Simulation summary

Crystal  Symmetry  Case  Theory  Remark  Result
wurtzite SiGe  P6₃mc, hexagonal  under biaxial strain of +2.4% in the (112̄0) plane, other dimensions fixed  LDA  -  energy relative to the unstrained cell 15.04 meV/atom; mean in-plane stress, positive in tension 4.493 GPa
K₃Li₃PAs  R3m, rhombohedral  (0001) biaxial strain, ε = +1.6%  PET-MAD-S 1.6 (machine-learned potential)  -  energy relative to the unstrained cell 1.611 meV/atom; mean in-plane stress, positive in tension 0.570 GPa
trigonal elemental selenium  P3₂21, trigonal  under biaxial strain of -3.6% in the (0001) plane, other dimensions fixed  MACE-MPA-0+D3(BJ) (machine-learned potential)  doubtful: it relaxed to a cell whose proportions differ from the given one's by over 8%  energy relative to the unstrained cell 9.185 meV/atom; mean in-plane stress, positive in tension -1.498 GPa
BaSrZr₂O₆  Amm2, orthorhombic  (001) biaxial strain, ε = +3%  PBEsol  -  energy relative to the unstrained cell 22.68 meV/atom; mean in-plane stress, positive in tension 8.252 GPa
AlIn₂Ga₃N₆  Cm, monoclinic  +1.5% uniaxial deformation along [100], cell otherwise fixed  PET-OMAD-S (machine-learned potential)  -  energy relative to the unstrained cell 2.398 meV/atom; uniaxial stress, positive in tension 4.034 GPa
ReO3-type tungstic oxide  -  under biaxial strain of +1% in the (001) plane, other dimensions fixed  PET-OMAD-S (machine-learned potential)  -  energy relative to the unstrained cell 5.467 meV/atom; mean in-plane stress, positive in tension 6.177 GPa
GeSi₃  C2/m, monoclinic  uniaxially strained by -1.5% along [100]  MACE-MPA-0 (machine-learned potential)  -  energy relative to the unstrained cell 2.169 meV/atom; uniaxial stress, positive in tension -2.204 GPa
WSSe  P3̄m1, trigonal  uniaxially strained by +1.5% along [112̄0]  PBE+D3(BJ)  -  energy relative to the unstrained cell 2.713 meV/atom; uniaxial stress, positive in tension 3.088 GPa
YLuCl6  -  sheet, +0.75% biaxial strain in its plane  PBEsol  -  energy relative to the unstrained cell 0.438 meV/atom; mean in-plane stress, positive in tension 0.190 N/m
In5GaAs6  Pm  -0.75% biaxial strain in the (010) plane  PET-OMAD-S (machine-learned potential)  -  energy relative to the unstrained cell 0.974 meV/atom; mean in-plane stress, positive in tension -0.768 GPa
titanium(II) sulfide (TiS)  P6̄m2, hexagonal  uniaxially strained by +2% along [0001]  PET-OMAD-S (machine-learned potential)  -  energy relative to the unstrained cell 5.201 meV/atom; uniaxial stress, positive in tension 5.692 GPa
WCrO6  P4/mmm  -3% biaxial strain in the (001) plane, other dimensions held  MACE-MPA-0 (machine-learned potential)  -  energy relative to the unstrained cell 31.60 meV/atom; mean in-plane stress, positive in tension -14.45 GPa
B20 manganese silicide  -  uniaxially strained by +2% along [110]  PET-OMat-S (machine-learned potential)  -  energy relative to the unstrained cell 4.126 meV/atom; uniaxial stress, positive in tension 5.645 GPa
ScB2N3  Cm  +1% biaxial strain in the (001) plane  PBE  -  energy relative to the unstrained cell 1.675 meV/atom; mean in-plane stress, positive in tension 3.280 GPa
GeSi₃O₈  Cmmm, orthorhombic  (001) biaxial strain, ε = +1.6%  rigid-ion Morse (force field)  -  energy relative to the unstrained cell 5.505 meV/atom; mean in-plane stress, positive in tension 6.111 GPa
NBT (NaBiTi₂O₆)  P4mm, tetragonal  (001) biaxial strain, ε = +1%  LDA  -  energy relative to the unstrained cell 1.475 meV/atom; mean in-plane stress, positive in tension 2.182 GPa
Ti2Mo5CrN8  P3m1  +3% biaxial strain in the (0001) plane  PET-OMat-S (machine-learned potential)  -  energy relative to the unstrained cell 29.67 meV/atom; mean in-plane stress, positive in tension 15.22 GPa
SnSi₄C₅  P3m1, trigonal  (112̄0) biaxial strain, ε = +0.5%  PBE  -  energy relative to the unstrained cell 0.825 meV/atom; mean in-plane stress, positive in tension 2.317 GPa
Ga₅Al₃Se₆S₂  P3m1, trigonal  (0001) biaxial strain, ε = +1%  SevenNet-0+D3(BJ) (machine-learned potential)  -  energy relative to the unstrained cell 1.397 meV/atom; mean in-plane stress, positive in tension 0.911 GPa
rhombohedral LN  R3c, rhombohedral  (101̄0) biaxial strain, ε = -1.5%  PET-OMat-S (machine-learned potential)  -  energy relative to the unstrained cell 3.471 meV/atom; mean in-plane stress, positive in tension -3.445 GPa
bismuth oxyselenide (Bi₂O₂Se)  I4/mmm, tetragonal  uniaxially strained by +1.5% along [001]  PBEsol  -  energy relative to the unstrained cell 1.205 meV/atom; uniaxial stress, positive in tension 1.579 GPa
corundum vanadium trioxide  -  uniaxially strained by +2.4% along [0001]  MACE-MPA-0 (machine-learned potential)  doubtful: it relaxed to a cell whose proportions differ from the given one's by over 8%  energy relative to the unstrained cell 3.305 meV/atom; uniaxial stress, positive in tension 4.309 GPa
GeSnO₄  P2₁/c, monoclinic  (001) biaxial strain, ε = +1.6%  PBE  -  energy relative to the unstrained cell 4.936 meV/atom; mean in-plane stress, positive in tension 4.289 GPa
Ga₅AlSb₆  P3m1, trigonal  (112̄0) biaxial strain, ε = +0.75%  PET-OMAD-S+D3(BJ) (machine-learned potential)  -  energy relative to the unstrained cell 1.055 meV/atom; mean in-plane stress, positive in tension 0.797 GPa
zinc-blende ZnS  F-43m  +1.5% shear strain between [110] and [001]  MACE-MPA-0 (machine-learned potential)  -  energy relative to the unstrained cell 0.664 meV/atom; shear stress 0.698 GPa
Ga₂PAs  Pmc2₁, orthorhombic  uniaxially strained by +1.2% along [010]  MACE-MPA-0 (machine-learned potential)  -  energy relative to the unstrained cell 1.027 meV/atom; uniaxial stress, positive in tension 1.232 GPa
Cs2SiSe3  C2/m  +5.4% shear strain between [001] and [010]  SevenNet-l3i5 (machine-learned potential)  -  energy relative to the unstrained cell 0.390 meV/atom; shear stress 0.057 GPa
Cd2SeTe  P3m1  +3% biaxial strain in the (0001) plane, other dimensions held  bond-order (force field)  -  energy relative to the unstrained cell 17.14 meV/atom; mean in-plane stress, positive in tension 2.758 GPa
Si₅GeN₈  Pm, monoclinic  (001) biaxial strain, ε = -0.75%  SevenNet-l3i5+D3(BJ) (machine-learned potential)  -  energy relative to the unstrained cell 1.564 meV/atom; mean in-plane stress, positive in tension -3.109 GPa
LuLaIr₆B₄  P6/mmm, hexagonal  uniaxially strained by +3% along [0001]  PET-OMat-S (machine-learned potential)  -  energy relative to the unstrained cell 6.437 meV/atom; uniaxial stress, positive in tension 5.454 GPa
Mo₃WSe₈  Imm2, orthorhombic  (010) biaxial strain, ε = +3.6%  PET-OMat-S+D3(BJ) (machine-learned potential)  -  energy relative to the unstrained cell 32.19 meV/atom; mean in-plane stress, positive in tension 6.920 GPa
Ta₂VN₃  P6̄, hexagonal  uniaxially strained by -0.8% along [11̄00]  PBEsol  -  energy relative to the unstrained cell 0.910 meV/atom; uniaxial stress, positive in tension -3.364 GPa